Computed values

We ran r²SCAN+rVV10 on the (010) face of barium orthotitanate (P2$_1$/c, No. 14) and found that its surface energy per unit area is 0.83 J/m2. When the (001) face of intermetallic Hf$_3$Al$_2$ (P4$_2$/mnm, No. 136) is calculated with r2SCAN, the surface energy per unit area is 2.08 J/m2. When the (151) face of Mn$_5$B$_6$ (manganese boride) (Cmmm, No. 65) is calculated with r2SCAN, the surface energy per unit area is 2.47 J/m2. When the (120) surface of Ca3SiO (Pnma) is calculated with r2SCAN, the surface energy per unit area is 1.01 J/m2. We ran r2SCAN on the (211) face of double perovskite Ba$_2$LuSbO$_6$ and found that its surface energy per unit area is 1.61 J/m2. When the (111) face of intermetallic Li$_2$NiGa (F$\bar{4}$3m, No. 216) (nonmagnetic calculation) is calculated with r2SCAN, the surface energy per unit area is 0.80 J/m2. We ran r2SCAN on the (311) face of intermetallic Li$_5$Mg$_2$Ag$_5$ (C2/m, No. 12) and found that its surface energy per unit area is 0.78 J/m2. We ran r2SCAN on the (31$\bar{2}$) face of Hf$_4$ZrC$_4$ (hafnium zirconium carbide) (C2/m, No. 12) and found that its surface energy per unit area is 1.94 J/m2.